Simulation summary

hydrogen interstitial close to the amorphous HfO2/amorphous Al2O3 interface, host a-Al2O3, depth from interface 1: 1.9 Å, bonded neighbors: 1 O at q = +1, 2 Al at q = -1 by HSE06 (remark: one site in one model; a metastable level; the H stays a proton, with its electrons on the stack's own atoms; not converged with the cell's size; this method missed its lab check; includes rebonding) => vertical defect level above the valence band edge of amorphous HfO2, charge state 0 to -1 5.56 eV, E_relax after vertical transition (0 → -1) 3.15 eV, vertical defect level above the valence band edge of amorphous HfO2, charge state -1 to 0 0.07 eV, E_relax after vertical transition (-1 → 0) 2.34 eV, configuration coordinate displacement ΔQ for the 0/-1 transition 11.0 amu^½ Å
amorphous SiO2 with a surface OH density of 4.1 nm⁻², C atom (in a molecule with no bond to the surface; bonded to 2 H and 2 C; one of 2 alike) of intact adsorbed BuOH, adsorption density 0.69 nm⁻² by HSE06 ΔSCF on r2SCAN+rVV10 geometries (remark: not checked against measurements; one small patch, and a learned potential made the glass; the surface is metastable, as it has a lower form) => core-level C 1s binding-energy shift (relative to C bonded to 2 H and 2 C in gaseous BuOH, a mean over 2 such atoms) -0.74 eV